At the LDA level, lead zinc tin selenide (PbZn2SnSe4) [Pmmm, No. 47] shows a density of states within about 0.2 eV of the Fermi energy of 0.228 states/eV per atom.
At the HSE06 level, tantalum tin platinum selenide (TaSn2PtSe8) [P3m1, No. 156] (remark: doubtful: it includes the strain energy of another functional's geometry) shows an enthalpy of formation of -0.50 eV per atom.
According to MACE-MPA-0 (machine-learned potential), Ti2PtAl3 intermetallic [P6_3/mmc, No. 194] (+1% (0001) biaxial strain) has a V/N of 16.1 Å3/atom.
According to r2SCAN, hafnium titanium tungsten carbide (Hf2TiW3C2) [P3m1, No. 156] has a cell parameter a of 3.050 Å, a c-axis length of 14.79 Å, a mass density of 13.67 g/cc, a nearest-neighbor distance averaged over all atoms of 2.357 Å, a shortest W nearest-neighbour distance of 2.126 Å and a first-shell W bond distance (max.) of 2.138 Å.
At the SevenNet-l3i5 (machine-learned potential) level, yttrium gallium aluminum nitride (YGa2AlN4) [I-4, No. 82] (remark: without LO-TO splitting) shows a maximum zone-center phonon frequency (no LO-TO splitting) of 614 cm⁻¹.
At the r2SCAN level, In2Ga5P6Sb [R3m, No. 160] (+1.5% (0001) biaxial strain) shows an elastic strain energy of 4.917 meV/atom and a mean in-plane stress (negative in compression) of 2.332 GPa.
At the PBEsol level, barium scandium iron oxide (Ba3ScFe2O9) [P-3m1, No. 164] shows a total magnetic moment per atom of 0.44 μ_B/atom.
According to HSE06+D3(BJ), Hf2TaS5Te [P3m1] (-0.8% biaxial strain in the (0001) plane) has a density of states within about 0.2 eV of the Fermi energy of 0.281 states/eV per atom.
Measurements on unstrained MoSe2 (2H, P63/mmc) find a band gap of 1.1 eV (indirect, bulk). At the HSE06 level, molybdenum diselenide (MoSe2) [C2/m, No. 12] (+0.75% (100) biaxial strain) shows a calculated band gap of 0.00 eV.
At the PBEsol+DMFT level, TaMoCo4Al2 intermetallic [P4/mmm, No. 123] (-1.5% (001) biaxial strain) shows a max. long-lived d moment (PM state) of 0.542 μ_B, a largest instantaneous d-shell moment m_inst of 1.761 μ_B and a ratio of the quasiparticle effective mass to the band mass of 1.904.
According to r2SCAN, LiScTiCoCu2Al3 [Pm, No. 6] has an average distance from the Ti site to its 11 nearest neighbors of 2.771 Å.
According to LDA, Ag2HgSnS3Se [P1, No. 1] (remark: doubtful: it includes the strain energy of another functional's geometry) has a ΔE relative to the Cm configuration of -2.771 meV/atom.
At the mTASK level, indium(I) selenide (In2Se) [C2/m, No. 12] shows a density of states within about 0.2 eV of the Fermi energy of 0.072 states/eV per atom.
According to r2SCAN, FeCo3Zn4 intermetallic [P4/mmm, No. 123] (+3% equibiaxial strain in (001), other strain components zero) has a density of states within about 0.2 eV of the Fermi energy of 0.436 states/eV per atom, a spin polarization near the Fermi level of -19.14 %, a largest single-site spin moment (m_max) of 2.845 μ_B and a mean in-plane stress (negative in compression) of 8.103 GPa.
According to HISS+SOC, NaNbSe2 [P-6m2] has a conduction-band effective mass of 0.47 m_e.
According to MACE-MPA-0 (machine-learned potential), Y4PSe2O [P2/m, No. 10] has a V/N of 21.3 Å3/atom.
According to r2SCAN, BaPtCdGa2 intermetallic [I-4m2, No. 119] (remark: doubtful) has a c-axis length of 10.90 Å.
At the PBEsol level, La4N2O3 [C2/m, No. 12] (+1.6% (001) biaxial strain) shows a V/N of 19.1 Å3/atom.
At the HSE06 level, silver copper tin telluride (AgCuSnTe3) [P2_1/m, No. 11] (ε_[100] = +0.8%, uniaxial) shows a calculated band gap of 0.00 eV.
According to vdW-DF3-opt1, PdTa2O6 [Cmmm] has a density of states within about 0.4 eV of the Fermi energy of 0.403 states/eV per atom and a ΔE relative to the P42/mnm configuration of 39.78 meV/atom.
At the rVV10 level, CBrAs [R3m, No. 160] (-0.5% (0001) biaxial strain) shows a harmonic average of the effective mass of holes over crystal directions of 0.891 m_e, an elastic strain energy of 0.099 meV/atom and a mean in-plane stress (negative in compression) of -0.114 GPa.
At the PBEsol level, Si4CSn3 [Pmm2, No. 25] (-1% (001) biaxial strain) shows a density of states within about 0.2 eV of the Fermi energy of 0.198 states/eV per atom, an elastic strain energy of 1.733 meV/atom and a mean in-plane stress (negative in compression) of -1.173 GPa.
At the HSE06+D3 level, HgInTeI [P3m1, No. 156] (-1.6% (0001) biaxial strain) shows a calculated smallest direct gap of 1.712 eV, a harmonic average of the effective mass of holes over crystal directions of 0.382 m_e, an elastic strain energy of 2.402 meV/atom and a mean in-plane stress (negative in compression) of -0.800 GPa.
At the PBEsol level, Ru3Cu2Co7 [P3m1] (on the lattice of Ru3Al2Co7) shows a density of states within about 0.4 eV of the Fermi energy of 1.011 states/eV per atom, a spin polarization near the Fermi level of -30.66 % and a largest single-site spin moment (m_max) of 1.738 μ_B.